Cu₃AlGa₂Te₆ (space group Cm), Cm-ordered, unlike-pair fraction 53% by r²SCAN → E − E(P31m ordering) -49.06 meV atom⁻¹